DFT results

According to HSE, the (10-10) surface of trigonal Cs3F2Cl (P-3m1) (t_film = 15.2 Å) has a specific surface energy of 0.28 J m⁻².
At the r2SCAN+SOC level, the (001) surface of orthorhombic TaPd3 (Pmmn) (t_film = 9.7 Å) shows a specific surface energy of 1.84 J m⁻².